| compound | case | theory | remark | result |
|---|---|---|---|---|
| OH-terminated amorphous SiO₂ (4.1 OH nm⁻²) | reaction O-H* + Ru(EtCp)2 → O-Ru(EtCp)* + EtCpH (Ru(EtCp)2 = bis(ethylcyclopentadienyl)ruthenium) at a full inhibitor layer of pivalic acid (bound by tBuCOOH + OH* → C5H9O2* + H2O; 2.8 per nm²), less one molecule per cell,, 10 Pa gas pressure, 1.45 nm² cell | transition-state theory on rev-vdW-DF2//r2SCAN+rVV10 | not checked against measurements; one patch of a glass that a learned potential made; the separated products may be too high; the slab has a lower form; with estimated vibrations | 250 °C desorption rate constant of the gaseous product, as log10(k/s⁻¹) 9.1 |
| amorphous HfO2 with 6.7 F per nm² | reaction [C4H9S]* + MoCl5 → Cl* + [C4H9S]MoCl4 at a full inhibitor layer of butanethiol (bound by BuSH + F* → C4H9S* + HF; 4.2 per nm²), less one molecule per cell,, 1.19 nm² cell, gas at 10 Pa | transition-state theory on optB88-vdW//r2SCAN+rVV10 | not checked against measurements; one patch of a glass that a learned potential made; the slab has a lower form; with estimated vibrations | 400 °C desorption rate constant of the gaseous product, as log10(k/s⁻¹) 10.9 |
| bare W(110) | reaction C6H6N* + H2O → aniline + OH* at a full inhibitor layer of aniline (bound by aniline → C6H6N* + ½ H2; 2.7 per nm²), 1.48 nm² cell, gas at 10 Pa | transition-state theory on r2SCAN+rVV10 | this method missed its lab check on layers' densities and losses | 250 °C desorption rate constant of the gaseous product, as log10(k/s⁻¹) -5.4; log10 of the reaction probability per surface collision at 250 °C -14.3 |